DFT results

Q: What does DFT (r2SCAN) give for a (001) slab of CaPdIn (Pnma) (Ca-terminated, with Pd beneath)?
A: The surface energy is 1.04 J/m2.

Task: estimate the DFT (r2SCAN) result for a (100) slab of K4Na2Si6O15 (C2/c) (terminated by half a plane of K, with O beneath).
Answer: surface energy 0.69 J/m2

Task: estimate the DFT (r2SCAN) result for the (10-11) surface of Mg3Sn (P63/mmc) (ending in MgSn over 2 Mg).
Answer: surface energy 0.66 J/m2

Q: What does DFT (r2SCAN) give for a (011) slab of B31 rhodium silicide (Si-terminated, with Rh beneath)?
A: The surface energy is 1.58 J/m2.

Task: estimate the r2SCAN+rVV10 result for the (110) surface of CsSbS2 (P21/c) (ending in Cs over S).
Answer: surface energy 0.24 J/m2

Q: What does DFT (r2SCAN) give for a (001) slab of YIrO5 (C2/c) (terminated by half a plane of YO, with O beneath)?
A: The surface energy is 0.89 J/m2.

Q: What does DFT (r2SCAN) give for a (001) slab of Mg5TiZn6 (Cmmm) (terminated by half a plane of Mg, with 3 Zn beneath)?
A: The surface energy is 1.07 J/m2.

Q: What does DFT (r2SCAN) give for a (10-10) slab of MgNH (magnesium imide) (P6/m) (H-terminated, with MgN beneath)?
A: The surface energy is 0.55 J/m2.

Task: estimate the DFT (r2SCAN) result for a (10-11) slab of soda niter (sodium nitrate) (terminated by half a plane of NaO2, with NO beneath).
Answer: surface energy 0.30 J/m2

Task: estimate the r2SCAN+rVV10 result for a (100) slab of InAl3Sb4 (P-43m) (terminated by half a plane of InAl, with 2 Sb beneath).
Answer: surface energy 0.95 J/m2

Q: What does DFT (r2SCAN) give for a (001) slab of Y2S3 (yttrium sulfide) (Pnma) (Y-terminated, with S beneath)?
A: The surface energy is 0.97 J/m2.

Task: estimate the DFT (r2SCAN) result for a (100) slab of TbPtAl (Pnma) (Tb-terminated, with Al beneath).
Answer: surface energy 1.46 J/m2

Task: estimate the r2SCAN+U result for a (001) slab of Ba2MnO3 (C2/c) (O-terminated, with Ba beneath).
Answer: surface energy 0.77 J/m2

Task: estimate the DFT (r2SCAN) result for a (110) slab of Heusler Fe2VAl (Fe2VAl-terminated, with Fe2VAl beneath).
Answer: surface energy 3.30 J/m2

Q: What does DFT (r2SCAN) give for a (100) slab of VGa (P4/mmm) (terminated by half a plane of V, with Ga beneath)?
A: The surface energy is 1.68 J/m2.

Q: What does DFT (r2SCAN) give for a (0001) slab of α-dysprosium (Dy-terminated, with Dy beneath)?
A: The surface energy is 1.01 J/m2.

Q: What does DFT (r2SCAN) give for a (001) slab of CuAu I (terminated by half a plane of Au, with Cu beneath)?
A: The surface energy is 1.43 J/m2.

Q: What does DFT (r2SCAN) give for a (001) slab of stannite copper manganese tin sulfide (terminated by half a plane of Cu, with 2 S beneath)?
A: The surface energy is 0.37 J/m2.

Task: estimate the DFT (r2SCAN) result for the (101) surface of RhPt4 (I4/m) (ending in half a plane of Rh over Pt).
Answer: surface energy 2.14 J/m2

Q: What does DFT (r2SCAN) give for a (001) slab of ErRuSi (Pnma) (Er-terminated, with Si beneath)?
A: The surface energy is 1.76 J/m2.

Q: What does DFT (r2SCAN) give for a (112) slab of GaVO4 (gallium vanadate) (Cmcm) (terminated by 2 O, with O beneath)?
A: The surface energy is 0.59 J/m2.

Task: estimate the DFT (r2SCAN) result for the (10-2) surface of CuZn2IrO6 (P21/c) (ending in half a plane of Cu over O).
Answer: surface energy 1.02 J/m2

Q: What does DFT (r2SCAN) give for a (201) slab of Mg8Pd2Zn (C2/m) (Mg-terminated, with Mg and Mg beneath)?
A: The surface energy is 0.85 J/m2.

Task: estimate the DFT (r2SCAN) result for a (0001) slab of NaBeAs (P6_3/mmc) (terminated by half a plane of Na, with BeAs beneath).
Answer: surface energy 0.60 J/m2

Q: What does r2SCAN+U give for a (010) slab of KBaFeO3 (Cmce) (K-terminated, with O beneath)?
A: The surface energy is 0.41 J/m2.

Task: estimate the DFT (r2SCAN) result for a (10-10) slab of Zr2InC MAX phase (P6_3/mmc) (terminated by In (out of Zr2In), with 2 Zr (out of Zr2In) and 2 C beneath).
Answer: surface energy 1.76 J/m2

Q: What does r2SCAN+rVV10 give for a (100) slab of Sr2BiGeS5 (Cmc2_1) (Sr2BiGeS5-terminated, with Sr2BiGeS5 beneath)?
A: The surface energy is 0.79 J/m2.

Q: What does DFT (r2SCAN) give for a (10-10) slab of D019 Fe3Ge (FeGe-terminated, with 2 Fe beneath)?
A: The surface energy is 1.47 J/m2.

Q: What does r2SCAN+rVV10 give for the (011) surface of C8H4ClN2OTl (P21/c) (ending in N (out of ON) over half a plane of C, TlCl, O, O (out of ON) and C)?
A: The surface energy is 0.33 J/m2.

Task: estimate the DFT (r2SCAN) result for a (101) slab of Y5Ga3 (P4/ncc) (Y-terminated, with half a plane of Ga, Y and 2 Ga beneath).
Answer: surface energy 1.27 J/m2

Task: estimate the DFT (r2SCAN) result for a (100) slab of Heusler Co2TiSi (terminated by half a plane of Co, with TiSi beneath).
Answer: surface energy 2.95 J/m2

Task: estimate the r2SCAN+rVV10 result for a (0001) slab of CsCu3S2 (P-3m1) (terminated by half a plane of Cs, with S beneath).
Answer: surface energy 0.34 J/m2